{"compound": "CoPt2NiAl4", "space_group": "I4mm", "method": "PET-OMat-S (machine-learned potential)", "C44 [GPa]": 89.88, "VRH Poisson's ratio": 0.362, "polycrystalline longitudinal sound velocity [km s⁻¹]": 4.856, "transverse elastic wave velocity in the polycrystal [km s⁻¹]": 2.259, "elastic Debye temperature θD [K]": 318.8}
{"compound": "cubic perovskite CsGeCl3", "method": "MS2", "C44 [GPa]": 8.73, "VRH Poisson's ratio": 0.284, "polycrystalline longitudinal sound velocity [km s⁻¹]": 3.385, "transverse elastic wave velocity in the polycrystal [km s⁻¹]": 1.858, "elastic Debye temperature θD [K]": 200.3}